First-principles data

Cu3Nb2O8 [P-1] / r2SCAN / net moment: 0.0 μB per atom
CaAuTl [Cmcm] / r2SCAN / net moment: 0.0 μB per atom
OsSn [P213] / r2SCAN / net moment: 0.0 μB per atom
rhombohedral In3VO6 [R-3, No. 148] / r2SCANh / net moment: 0.2 μB per atom